DFT results

RbMg$_4$Bi$_3$ in P4/mmm, Sr$_{\mathrm{Rb}}$, 1-in-4 replacement
functional: r²SCAN
lattice parameter a: 4.781 angstrom
unit cell dimension c: 11.19 angstrom
mean distance between the dopant and its 20 nearest neighbours: 4.298 angstrom
volumetric strain based on volume per atom: -2.818 %

CaScPt$_2$Ga$_2$ in P$\bar{3}$m1, Mg$_{\mathrm{Sc}}$, 1-in-6 replacement
functional: r²SCAN
lattice parameter a: 4.370 angstrom
unit cell dimension c: 6.981 angstrom
mean distance between the dopant and its 12 nearest neighbours: 2.889 angstrom
volumetric strain based on volume per atom: -0.229 %

Hf$_5$Al in P$\bar{6}$2m
functional: r²SCAN
lattice parameter a: 5.425 angstrom
unit cell dimension c: 4.956 angstrom
ρ: 12.09 g/cm^3
mean distance to the closest neighbouring atom: 3.039 angstrom
average distance from Hf to its 12 nearest neighbors: 3.105 angstrom

HfCu4Zn4 in I4/mmm, Li substituting for Zn, 1 in 12
functional: r²SCAN
lattice parameter a: 8.512 angstrom
unit cell dimension c: 3.409 angstrom
mean distance between the dopant and its 12 nearest neighbours: 2.715 angstrom
volumetric strain based on volume per atom: -0.156 %

triclinic Rb4Au2O in P-1, potassium on the rubidium site (16-fold site), sublattice concentration 1/20
functional: r²SCAN
lattice parameter a: 4.383 angstrom
lattice parameter b: 6.787 angstrom
unit cell dimension c: 8.697 angstrom
avg. dopant–NN distance: 2.574 angstrom
volumetric strain based on volume per atom: -0.595 %

Ga$_2$AlPSb$_2$ in Cm
functional: r²SCAN
lattice parameter a: 7.226 angstrom
lattice parameter b: 12.55 angstrom
unit cell dimension c: 4.175 angstrom

MnCo$_3$Pt$_7$Ni$_5$ in Imm2
functional: GGA-PBEsol
lattice parameter a: 3.755 angstrom
lattice parameter b: 3.757 angstrom
unit cell dimension c: 28.89 angstrom

SnCo$_3$Ge$_2$ in P6/mmm, Zn$_{\mathrm{Sn}}$, 1-in-6 replacement
functional: r²SCAN
lattice parameter a: 5.113 angstrom
unit cell dimension c: 3.761 angstrom
mean distance between the dopant and its 6 nearest neighbours: 2.544 angstrom
volumetric strain based on volume per atom: -0.790 %

Au$_7$AgIn$_2$Sb$_2$ in I4/mmm, Bi$_{\mathrm{Sb}}$, 1-in-4 replacement
functional: GGA-PBEsol
lattice parameter a: 3.990 angstrom
unit cell dimension c: 33.03 angstrom
mean distance between the dopant and its 5 nearest neighbours: 2.827 angstrom
volumetric strain based on volume per atom: 0.915 %

Pd in Fm-3m, Re substituting for Pd, 12.5% Re
functional: r²SCAN
lattice parameter a: 3.898 angstrom
mean distance between the dopant and its 12 nearest neighbours: 2.756 angstrom
volumetric strain based on volume per atom: -0.828 %

MgScPtAu in F$\bar{4}$3m
functional: r²SCAN
lattice parameter a: 6.543 angstrom

Mg$_4$Au$_2$Zn in R$\bar{3}$m, In$_{\mathrm{Zn}}$, 1-in-7 replacement
functional: r²SCAN
lattice parameter a: 4.589 angstrom
unit cell dimension c: 22.05 angstrom
mean distance between the dopant and its 14 nearest neighbours: 3.039 angstrom
volumetric strain based on volume per atom: 0.957 %

Ba2MgS2I2 in I4/mmm
functional: HSE
lattice parameter a: 5.005 angstrom
unit cell dimension c: 17.89 angstrom
ρ: 4.571 g/cm^3
mean distance to the closest neighbouring atom: 2.908 angstrom
closest atom–atom distance: 2.502 angstrom

In$_3$Ga$_5$P$_2$As$_6$ in P1, Zn$_{\mathrm{In}}$ (site 3 of 3), 1-in-6 replacement
functional: r²SCAN
lattice parameter a: 4.017 angstrom
lattice parameter b: 9.149 angstrom
unit cell dimension c: 10.78 angstrom
mean distance between the dopant and its 4 nearest neighbours: 2.425 angstrom
volumetric strain based on volume per atom: -1.806 %

KLi2LuSb2 in P-3m1
functional: r²SCAN
lattice parameter a: 4.633 angstrom
unit cell dimension c: 8.630 angstrom

FrAg$_3$S$_2$ in P$\bar{3}$m1
functional: r²SCAN
lattice parameter a: 5.929 angstrom
unit cell dimension c: 6.399 angstrom

RuPdZnGa in F$\bar{4}$3m
functional: r²SCAN
lattice parameter a: 6.020 angstrom

SrSi$_2$ in R$\bar{3}$m
functional: r²SCAN
lattice parameter a: 3.955 angstrom
unit cell dimension c: 32.12 angstrom

Sc$_2$CrPt$_9$ in P4/mmm, Ta$_{\mathrm{Sc}}$, 1-in-4 replacement
functional: r²SCAN
lattice parameter a: 3.950 angstrom
unit cell dimension c: 11.87 angstrom
mean distance between the dopant and its 12 nearest neighbours: 2.781 angstrom
volumetric strain based on volume per atom: -0.129 %

Zr$_8$N$_3$O$_2$ in C2/m, Hf$_{\mathrm{Zr}}$ (next to 2 N and 2 O), 1-in-16 replacement
functional: r²SCAN
lattice parameter a: 10.47 angstrom
lattice parameter b: 6.526 angstrom
unit cell dimension c: 5.626 angstrom
mean distance between the dopant and its 4 nearest neighbours: 2.265 angstrom
volumetric strain based on volume per atom: -0.286 %

Nb$_3$N in Pnma, Hf$_{\mathrm{Nb}}$ (14-fold site), 1-in-24 replacement
functional: r²SCAN
lattice parameter a: 5.528 angstrom
lattice parameter b: 8.037 angstrom
unit cell dimension c: 5.472 angstrom
mean distance between the dopant and its 2 nearest neighbours: 2.211 angstrom
volumetric strain based on volume per atom: 0.467 %

YNi$_5$B$_2$ in Immm, Hf$_{\mathrm{Y}}$, 1-in-4 replacement
functional: r²SCAN
lattice parameter a: 3.430 angstrom
lattice parameter b: 6.098 angstrom
unit cell dimension c: 8.286 angstrom
mean distance between the dopant and its 18 nearest neighbours: 2.872 angstrom
volumetric strain based on volume per atom: -1.687 %

In4Al3P4As3 in Cm, Se substituting for As (site 2 of 3), 1 in 9
functional: r²SCAN
lattice parameter a: 7.117 angstrom
lattice parameter b: 4.099 angstrom
unit cell dimension c: 23.70 angstrom
mean distance between the dopant and its 4 nearest neighbours: 2.648 angstrom
volumetric strain based on volume per atom: 0.355 %

CoPd$_6$Sb in P4/mmm
functional: r²SCAN
lattice parameter a: 3.952 angstrom
unit cell dimension c: 7.796 angstrom
ρ: 11.17 g/cm^3
mean distance to the closest neighbouring atom: 2.732 angstrom
average distance from Pd to its 12 nearest neighbors: 2.782 angstrom